Simulation summary

1. orthorhombic Cs4AgAu3O4 [Fmm2], lead substitutional on gold (Pb_{Au}) (site 1 of 2), 1 in every 9 substituted: r2SCAN+rVV10 (remark: doubtful: it includes the strain energy of another functional's geometry) substitution energy E_sub 0.70 eV
2. tetragonal Pt5InSi [P4/mmm], antimony substitutional on silicon (Sb_{Si}), 1 in every 4 substituted: LDA substitution energy E_sub 1.87 eV
3. rhombohedral IGZO [R3m], neutral vacancy on the indium sublattice (V_{In}), 28-atom cell, μ_i = μ_i(pure element): PBE (remark: doubtful: it includes the strain energy of another functional's geometry) ΔE_f 8.20 eV
4. MgCuAl2 [Cmcm], (001) surface, 14.2 Å film: r2SCAN average DOS within approximately ±0.2 eV of the Fermi level 0.324 states/eV per atom